Calculated properties

SrLaZnNbO6 [P1] (on the lattice of BaLaZnNbO6) was studied in DFT (LDA), where its theoretical smallest direct gap equals 3.228 eV.
triclinic Ag1 Al2 Cu1 S2 Se2 [P1, no. 1] was studied in mBJ, where its electron effective mass equals 0.25 m_e.
orthorhombic Al4 Ba1 S4 Se4 Sr1 [C222, no. 21] was studied in DFT (PBEsol), where its mean electronic relative permittivity equals 5.134 and its long-wavelength refractive index (mean over directions) equals 2.266.
cubic Ba1 Na1 Sb1 [F-43m, no. 216] was studied in DFT (r2SCAN), where its volume equals 41.4 Å³/atom.